DFT results

LiNi2Ga in I4/mmm
functional: r2SCAN
total magnetic moment per atom: 0.0 μB/atom

Hf3Ti2Ge3(0001) surface in P63/mcm
functional: r2SCAN
work function φ: 3.4 eV